BaAu2AlSn [P4/nmm] by PET-MAD-S 1.6 (machine-learned potential) → formation energy -0.67 eV atom⁻¹
BaAgAlH6 [F-43m] by PBEsol → formation energy -0.19 eV atom⁻¹